First-principles data

La2Ni (C2/m) by PET-OMat-S (machine-learned potential) → enthalpy of formation -0.23 eV atom⁻¹
TiAlO₃ (titanium aluminum oxide) (Pnma) by SCAN (remark: doubtful: it includes the strain energy of another functional's geometry) → enthalpy of formation -3.22 eV atom⁻¹
intermetallic Ru₂CoAl₃ (P4/mmm) by DFT-HSE06 (remark: doubtful: it includes the strain energy of another functional's geometry) → enthalpy of formation -0.70 eV atom⁻¹
SrNi₂Si (strontium nickel silicide) (Pmmn) by DFT-PBEsol → enthalpy of formation -0.53 eV atom⁻¹
intermetallic Ir₂PdGa₃ (P4/mmm) by DFT-HSE06 (remark: doubtful: it includes the strain energy of another functional's geometry) → enthalpy of formation -0.64 eV atom⁻¹
IrSi (iridium silicide) (P2₁/c) by SevenNet-l3i5 (machine-learned potential) → enthalpy of formation -0.63 eV atom⁻¹; vs experimental value: IrSi (Pnma): formation enthalpy -133.89 kJ/mol
LiCu2TaS4 (P-42m) by DFT-HSE06 → enthalpy of formation -0.93 eV atom⁻¹
intermetallic BaMgAg (P4/nmm) by r2SCAN-L (remark: doubtful: it includes the strain energy of another functional's geometry) → enthalpy of formation -0.18 eV atom⁻¹
intermetallic AuGa (P6₃/mmc) by DFT-PBEsol → enthalpy of formation -0.21 eV atom⁻¹
Hf₃S₂Se₆Ta (P2/m) by r2SCAN+D3(BJ) → enthalpy of formation -1.45 eV atom⁻¹
intermetallic MgGa (P-6m2) by rev-vdW-DF2 (remark: doubtful: it includes the strain energy of another functional's geometry) → enthalpy of formation -0.05 eV atom⁻¹; vs experimental value: MgGa (I41/a): formation enthalpy -26 kJ/mol (referred to solid Mg and solid Ga)
La4MgIn3 (R-3m) by DFT-HSE06 (remark: doubtful: it includes the strain energy of another functional's geometry) → enthalpy of formation -0.55 eV atom⁻¹
Cs₂K₄Pd₃PtRb₂Te₈ (P1) by DFT-HSE06 → enthalpy of formation -0.96 eV atom⁻¹
intermetallic Sc₃RuPd₂ (P4/mmm) by DFT-PBEsol → enthalpy of formation -0.82 eV atom⁻¹
intermetallic CoCu₃Sn₆ (P2₁/c) by PET-OMat-S (machine-learned potential) → enthalpy of formation 0.02 eV atom⁻¹
CaCdV₂O₇ (calcium cadmium vanadium oxide) (C2) by DFT-r2SCAN → enthalpy of formation -2.59 eV atom⁻¹
ScPd6Sn2 (P-62m) by r2SCAN+SOC (remark: doubtful: it includes the strain energy of another functional's geometry) → enthalpy of formation -0.61 eV atom⁻¹
PtPd4Cu4 (I4/mmm) by DFT-PBEsol → enthalpy of formation -0.08 eV atom⁻¹
GeO₈TiZr₂ (Imm2) by DFT-HSE06 → enthalpy of formation -2.93 eV atom⁻¹
LaZrNi2Ge2 (P-3m1) by DFT-r2SCAN → enthalpy of formation -0.81 eV atom⁻¹
CoWP2 (P63/mmc) by optB86b-vdW (remark: doubtful: it includes the strain energy of another functional's geometry) → enthalpy of formation -0.55 eV atom⁻¹
BiGeY (Cmcm) by SevenNet-0 (machine-learned potential) → enthalpy of formation -0.57 eV atom⁻¹
YZrGe (yttrium zirconium germanide) (P4/nmm) by DFT-r2SCAN → enthalpy of formation -0.83 eV atom⁻¹
ordered PbSn₂Cd₀.₅Hg₀.₅Te₄ (Fmmm) by DFT-HSE06 (remark: doubtful: it includes the strain energy of another functional's geometry) → enthalpy of formation -0.30 eV atom⁻¹
CaZnAs (C2/m) by DFT-r2SCAN → enthalpy of formation -0.90 eV atom⁻¹
intermetallic Hf₂CoAu (P2₁/m) by MS-PBEl (remark: doubtful: it includes the strain energy of another functional's geometry) → enthalpy of formation -0.51 eV atom⁻¹
AsCaLaSe (R3m) by optB88-vdW (remark: doubtful: it includes the strain energy of another functional's geometry) → enthalpy of formation -1.85 eV atom⁻¹
Rb₄Cu₃AuO₈ (rubidium copper gold oxide) (Cm) by DFT-r2SCAN → enthalpy of formation -1.09 eV atom⁻¹
AgAs₂La₂S (C2/m) by DFT-r2SCAN → enthalpy of formation -1.45 eV atom⁻¹
ThFe₂Ge₂ (thorium iron germanide) (I4/mmm) by DFT-r2SCAN → enthalpy of formation -0.30 eV atom⁻¹
Zr2TiZn3 (P4/mmm) by DFT (LDA) (remark: doubtful: it includes the strain energy of another functional's geometry) → enthalpy of formation -0.27 eV atom⁻¹
MgHgI2 (R-3m) by DFT (LDA) (remark: doubtful: it includes the strain energy of another functional's geometry) → enthalpy of formation -0.88 eV atom⁻¹